First-principles data

Task: estimate the PBEsol result for orthorhombic NiPtCoFe in Pmm2 (-0.8% axial strain in the [010] direction).
Answer: distance from Fe to its farthest first-shell neighbor 2.619 Å and average lateral strain 0.323 %

Q: What does PBEsol give for MnFeNiO4 in Imma (-0.8% uniaxial strain along [100])?
A: The distance from Fe to its farthest first-shell neighbor is 1.897 Å and the average lateral strain is 0.282 %.

Task: estimate the PBEsol result for orthorhombic Co2FeMn in Imm2 (+2.4% (001) biaxial strain).
Answer: distance from Fe to its farthest first-shell neighbor 2.862 Å and strain component in the direction normal to (001) -1.464 %

Q: What does PBEsol give for orthorhombic Co3Fe in Pmmm (-1% axial strain in the [010] direction)?
A: The distance from Fe to its farthest first-shell neighbor is 2.478 Å and the average lateral strain is 0.400 %.

Task: estimate the rev-vdW-DF2 result for monoclinic FeCrCl4 in Cm (-2.4% (001) biaxial strain).
Answer: distance from Fe to its farthest first-shell neighbor 2.473 Å and strain component in the direction normal to (001) 1.706 %

Q: What does PBEsol give for orthorhombic NiPt2Fe in Cmmm (+2% (001) biaxial strain)?
A: The distance from Fe to its farthest first-shell neighbor is 2.755 Å and the strain component in the direction normal to (001) is -1.399 %.

Q: What does PBE give for orthorhombic Fe2Co in Fmmm (-3% (001) biaxial strain)?
A: The distance from Fe to its farthest first-shell neighbor is 2.488 Å and the strain component in the direction normal to (001) is 2.044 %.

Q: What does PBEsol give for orthorhombic NiFeB in Ima2 (+1.2% (001) biaxial strain)?
A: The distance from Fe to its farthest first-shell neighbor is 2.730 Å and the strain component in the direction normal to (001) is -1.102 %.

Task: estimate the PBEsol result for orthorhombic NiFe3B2 in Fmm2.
Answer: distance from Fe to its farthest first-shell neighbor 2.657 Å

Q: What does LDA give for orthorhombic NiCoFe2B2 in Fmm2 (+1.5% (001) biaxial strain)?
A: The distance from Fe to its farthest first-shell neighbor is 2.657 Å and the strain component in the direction normal to (001) is -1.319 %.

Task: estimate the PBE result for monoclinic Fe3Mn in C2/m (2 GPa) (remark: doubtful).
Answer: distance from Fe to its farthest first-shell neighbor 2.524 Å and dilatation ΔV/V -1.536 %

Q: What does PBEsol give for FeCoPt in C2/m (+2% biaxial strain in the (100) plane)?
A: The distance from Fe to its farthest first-shell neighbor is 2.694 Å and the strain component in the direction normal to (100) is -1.571 %.

Q: What does PBEsol give for orthorhombic CoFeAs2 in Pmn2_1 (+1.2% (001) biaxial strain)?
A: The distance from Fe to its farthest first-shell neighbor is 2.870 Å and the strain component in the direction normal to (001) is -1.058 %.

Task: estimate the PBEsol result for monoclinic Fe5Mn5B4Si2 in Cm (-2% (001) biaxial strain).
Answer: distance from Fe to its farthest first-shell neighbor 2.497 Å and strain component in the direction normal to (001) 1.334 %

Task: estimate the PBE result for RuFeTe2Se2 in P2/m (+0.5% biaxial strain in the (100) plane) (remark: doubtful).
Answer: distance from Fe to its farthest first-shell neighbor 2.532 Å and strain component in the direction normal to (100) -0.362 %

Task: estimate the rev-vdW-DF2 result for orthorhombic FeSe in Cmme.
Answer: distance from Fe to its farthest first-shell neighbor 2.590 Å

Q: What does PBE give for orthorhombic Co9Fe in Amm2 (1.5 GPa)?
A: The distance from Fe to its farthest first-shell neighbor is 2.510 Å and the dilatation ΔV/V is -0.711 %.

Task: estimate the PBEsol result for orthorhombic FeSb2S4 in Pnma (3 GPa) (remark: doubtful).
Answer: distance from Fe to its farthest first-shell neighbor 2.312 Å and dilatation ΔV/V -4.252 %

Task: estimate the PBEsol result for orthorhombic FeNi in Pmmn (+1% (001) biaxial strain).
Answer: distance from Fe to its farthest first-shell neighbor 2.554 Å and strain component in the direction normal to (001) -0.825 %

Task: estimate the PBE result for monoclinic TaFeO4 in P2_1/c (+2.4% axial strain in the [100] direction).
Answer: distance from Fe to its farthest first-shell neighbor 2.083 Å and average lateral strain -0.738 %

Task: estimate the PBE result for orthorhombic Ni5PdFeMn in Amm2 (-2.4% axial strain in the [010] direction).
Answer: distance from Fe to its farthest first-shell neighbor 2.640 Å and average lateral strain 0.923 %

Task: estimate the PBEsol result for Fe5Co2 in Fmmm (+2.4% biaxial strain in the (001) plane).
Answer: distance from Fe to its farthest first-shell neighbor 2.480 Å and strain component in the direction normal to (001) -1.781 %

Q: What does PBE give for Zr2FeSe2S2 in Cm (-0.5% biaxial strain in the (001) plane)?
A: The distance from Fe to its farthest first-shell neighbor is 2.460 Å and the strain component in the direction normal to (001) is 0.398 %.

Task: estimate the PBEsol result for orthorhombic NiPtCo3Fe5 in Amm2 (+2% (001) biaxial strain).
Answer: distance from Fe to its farthest first-shell neighbor 2.631 Å and strain component in the direction normal to (001) -3.231 %